Relaxed structures from a DFT study of the aqueous cleavage of the Si-O bond of Si(C(CH3)3)(OH)2-OSiH3 (a cluster model of a low-k film or a silane's monolayer) by H3PO4; 3 further explicit waters

They can include metastable forms and fragments. Learned potentials proposed many of the starting structures.

The reactants' complex (4 C, 23 H, 10 O, 1 P and 2 Si atoms, singlet), relaxed in B3LYP-D4 in a continuum of water:
40
pbc="F F F"
C -2.121 -1.93 1.166
C -2.122 -1.162 -0.172
C -3.405 -0.309 -0.275
C -2.076 -2.165 -1.345
Si -0.627 -0.044 -0.264
O 0.811 -0.872 -0.304
O -0.637 0.959 1.048
O -0.6 0.862 -1.621
Si 0.03 1.089 -3.124
O 3.021 1.078 2.315
P 3.073 1.705 0.886
O 3.041 0.551 -0.191
O 1.693 2.477 0.762
O 4.274 2.545 0.69
O 1.314 3.883 -1.38
O 0.983 -0.275 3.078
O 1.457 -2.623 1.658
H -3.004 -2.591 1.217
H -2.162 -1.248 2.03
H -1.228 -2.565 1.276
H -3.449 0.25 -1.224
H -4.292 -0.964 -0.231
H -3.483 0.416 0.551
H -2.073 -1.654 -2.321
H -1.184 -2.809 -1.296
H -2.964 -2.819 -1.313
H 0.993 -1.572 0.374
H 0.079 1.631 1.053
H -0.631 2.27 -3.725
H -0.23 -0.106 -3.964
H 1.492 1.319 -3.041
H 2.193 0.532 2.599
H 2.202 0 -0.242
H 1.573 3.029 -0.085
H 1.394 4.834 -1.202
H 1.994 3.698 -2.049
H 1.123 -1.172 2.699
H 0.251 0.101 2.548
H 0.921 -3.422 1.783
H 2.378 -2.927 1.637

The products' complex (4 C, 23 H, 10 O, 1 P and 2 Si atoms, singlet), relaxed in B3LYP-D4 in a continuum of water:
40
pbc="F F F"
C -2.11 -1.888 1.285
C -2.034 -0.689 0.317
C -2.066 -1.196 -1.139
C -3.231 0.255 0.56
Si -0.446 0.244 0.627
O -0.411 0.97 2.108
O -0.132 1.41 -0.486
O 0.606 0.467 -2.858
Si -0.195 0.274 -4.294
O 1.827 -3.061 0.362
P 1.969 -1.536 -0.109
O 1.66 -1.529 -1.572
O 0.842 -0.784 0.721
O 3.302 -0.99 0.338
O 1.921 0.988 3.547
O 2.171 2.858 -0.073
O 3.44 1.24 1.484
H -1.289 -2.602 1.113
H -2.07 -1.569 2.339
H -3.061 -2.428 1.135
H -1.203 -1.837 -1.375
H -2.981 -1.79 -1.306
H -2.079 -0.362 -1.857
H -3.264 0.619 1.599
H -3.204 1.13 -0.109
H -4.175 -0.283 0.366
H -1.159 1.519 2.389
H 0.039 1.129 -1.427
H -1.218 1.343 -4.365
H -0.843 -1.058 -4.364
H 0.74 0.412 -5.44
H 2.108 -3.221 1.279
H 1.062 -0.323 -2.43
H 1.027 1.024 3.132
H 2.877 1.164 2.335
H 1.958 1.739 4.159
H 1.974 3.711 0.345
H 1.296 2.426 -0.222
H 2.96 1.911 0.877
H 3.394 0.312 1.008

An intermediate (4 C, 23 H, 10 O, 1 P and 2 Si atoms, singlet), relaxed in B3LYP-D4 in a continuum of water:
40
pbc="F F F"
C -0.062 1.503 -1.903
C 0.235 -0.005 -1.961
C -1.085 -0.736 -2.294
C 1.258 -0.261 -3.092
Si 0.949 -0.767 -0.376
O 0.869 -2.465 -0.75
O 2.601 -0.732 -0.135
O 1.175 1.031 0.589
Si 2.612 1.866 0.821
O -0.844 -3.39 0.864
P -1.173 -1.992 1.498
O -2.594 -1.584 1.335
O -0.738 -2.129 3
O -0.191 -0.96 0.858
O -0.804 0.182 4.162
O -3.058 1.003 0.662
O -0.884 1.844 1.963
H -0.779 1.751 -1.106
H 0.845 2.101 -1.741
H -0.505 1.823 -2.863
H -1.51 -0.326 -3.226
H -0.94 -1.816 -2.438
H -1.837 -0.6 -1.5
H 2.2 0.281 -2.916
H 1.499 -1.33 -3.209
H 0.846 0.088 -4.055
H 1.362 -2.817 -1.503
H 3.071 -1.548 -0.363
H 2.205 3.189 1.356
H 3.486 1.199 1.809
H 3.3 2.043 -0.472
H -0.135 -3.27 0.141
H -2.938 0.039 0.852
H -0.794 -1.246 3.513
H -1.606 0.332 4.687
H -0.854 0.833 3.417
H -1.719 1.608 1.465
H -2.903 1.09 -0.291
H -0.919 2.801 2.115
H 0.358 1.367 1.084

An intermediate (4 C, 23 H, 10 O, 1 P and 2 Si atoms, singlet), relaxed in B3LYP-D4 in a continuum of water:
40
pbc="F F F"
C 0.001 -1.517 -2.275
C 0.81 -1.017 -1.059
C 1.42 -2.242 -0.348
C 1.977 -0.129 -1.541
Si -0.349 -0.035 0.083
O 0.314 1.166 1.049
O -0.536 1.418 -1.377
O -1.981 -0.148 -0.162
Si -3.216 -1.055 0.438
O -1.118 -2.101 3.733
P -0.248 -1.153 3.005
O -0.521 0.349 3.469
O 1.269 -1.46 3.332
O -0.411 -1.154 1.469
O 2.788 0.356 2.173
O -3.036 2.324 -1.806
O 0.93 3.47 -0.313
H -0.446 -0.689 -2.845
H -0.812 -2.195 -1.969
H 0.662 -2.079 -2.958
H 2.015 -1.954 0.531
H 0.652 -2.956 -0.017
H 2.091 -2.77 -1.048
H 1.639 0.725 -2.143
H 2.658 -0.729 -2.169
H 2.568 0.261 -0.697
H 0.505 2.052 0.668
H -0.001 2.232 -1.249
H -2.937 -2.504 0.302
H -3.474 -0.733 1.861
H -4.418 -0.714 -0.36
H -0.225 0.975 2.762
H -3.693 1.609 -1.833
H 1.923 -0.82 2.904
H 2.044 0.771 1.684
H 3.358 -0.02 1.484
H 0.528 4.333 -0.125
H -3.126 2.771 -2.663
H 1.871 3.645 -0.468
H -1.475 1.715 -1.519

An intermediate (4 C, 23 H, 10 O, 1 P and 2 Si atoms, singlet), relaxed in B3LYP-D4 in a continuum of water:
40
pbc="F F F"
C -0.017 1.489 -1.957
C 0.277 -0.025 -1.944
C -1.047 -0.761 -2.247
C 1.312 -0.325 -3.05
Si 0.969 -0.61 -0.279
O 0.974 -2.532 -0.769
O 2.605 -0.764 -0.06
O 1.177 1.036 0.57
Si 2.61 1.923 0.773
O -0.869 -3.392 0.734
P -1.184 -2.08 1.41
O -2.575 -1.54 1.257
O -0.79 -2.218 2.944
O -0.151 -0.982 0.882
O -0.812 0.158 4.102
O -2.982 1.023 0.672
O -0.802 1.855 1.879
H -0.738 1.777 -1.178
H 0.892 2.092 -1.821
H -0.451 1.763 -2.934
H -1.447 -0.405 -3.212
H -0.924 -1.85 -2.324
H -1.807 -0.559 -1.478
H 2.256 0.216 -2.878
H 1.551 -1.397 -3.138
H 0.913 -0.001 -4.027
H 0.996 -2.815 -1.697
H 3.012 -1.586 -0.367
H 2.144 3.249 1.234
H 3.47 1.302 1.798
H 3.29 2.03 -0.531
H 0.239 -3.052 -0.279
H -2.876 0.052 0.877
H -0.835 -1.34 3.437
H -1.615 0.339 4.614
H -0.824 0.812 3.364
H -1.665 1.617 1.415
H -3.8 1.292 1.116
H -0.809 2.817 2.007
H 0.333 1.394 1.084

The products' complex (4 C, 23 H, 10 O, 1 P and 2 Si atoms, singlet), relaxed in B3LYP-D4 in a continuum of water:
40
pbc="F F F"
C 0.219 -2.73 1.388
C 0.554 -1.906 0.127
C 0.96 -2.853 -1.021
C 1.719 -0.939 0.43
Si -0.948 -0.916 -0.377
O -2.119 -1.798 -1.142
O -1.681 -0.118 0.833
O -0.343 1.429 2.531
Si 0.561 1.075 3.874
O -1.59 1.393 -3.432
P -0.588 1.539 -2.246
O 0.737 2.041 -2.688
O -1.314 2.474 -1.212
O -0.466 0.123 -1.583
O 2.463 2.618 -0.635
O 0.266 3.27 0.724
O -3.381 -0.428 -3.185
H -0.029 -2.082 2.244
H 1.088 -3.347 1.673
H -0.632 -3.411 1.22
H 1.174 -2.301 -1.951
H 0.174 -3.593 -1.237
H 1.875 -3.405 -0.743
H 2.59 -1.508 0.797
H 2.031 -0.388 -0.47
H 1.454 -0.201 1.202
H -2.641 -2.436 -0.632
H -1.16 0.41 1.495
H 0.064 -0.226 4.376
H 0.387 2.117 4.917
H 2.002 0.974 3.535
H -2.323 0.677 -3.348
H 1.932 2.363 -1.429
H -0.737 2.819 -0.455
H 2.831 1.785 -0.302
H 1.158 3.09 0.309
H -0.078 2.176 1.925
H 0.249 4.212 0.955
H -3.017 -1.023 -2.487
H -3.441 -0.974 -3.984

A reactant or product on its own (4 C, 13 H, 6 O, 1 P and 1 Si atoms, singlet), relaxed in B3LYP-D4 in a continuum of water:
25
pbc="F F F"
C -1.006 -2.264 -0.461
C -0.068 -1.052 -0.647
C -0.682 -0.069 -1.666
C 1.312 -1.525 -1.146
Si 0.118 -0.183 0.983
O -1.274 0.462 1.594
O 0.868 -1.164 2.049
O 1.021 1.214 0.802
P 0.882 2.77 0.948
O 2.055 3.433 1.531
O -0.444 3.004 1.773
O 0.638 3.331 -0.513
H -2.004 -1.961 -0.106
H -0.595 -2.994 0.254
H -1.139 -2.78 -1.428
H -0.831 -0.584 -2.631
H -1.662 0.311 -1.334
H -0.023 0.794 -1.849
H 2.011 -0.684 -1.277
H 1.772 -2.248 -0.453
H 1.2 -2.023 -2.125
H -2.01 -0.087 1.904
H 1.016 -0.871 2.962
H -1.029 2.205 1.827
H -0.127 2.964 -0.991
